1. tetragonal Be$_{2}$GeO$_{4}$ (I-42d, #122): r²SCAN electronic part of the relative permittivity at the r²SCAN level 3.21
2. trigonal Be$_{2}$BAsSeS (P3m1, #156): r²SCAN electronic part of the relative permittivity at the r²SCAN level 6.72